[ωB97M-V/SMD//B3LYP-D4] aqueous cleavage of the Mo-O bond of MoO₂(OH)-OMoO₂OH (a cluster model of MoO₃) by oxalic acid, 3 further explicit waters, etchant at 1 mol/L, a path on which the metal first binds the new group (remark: this method missed its lab check; the change with temperature is unreliable; rough, as its top isn't a saddle; the metal has fewer neighbors than in many solids, so may react far more easily than its film; the metal may hold too few waters; ωB97M-V's barriers on metals are below measured ones; forms with a further bridge, which can be much lower, were left out): activation free energy at 80 °C (largest rise from the reactants or any earlier minimum) = 38.6 kJ/mol, decadic logarithm of the Eyring–Polanyi rate per bond in s⁻¹ at 80 °C with etchant at 1 mol dm⁻³ = 7.2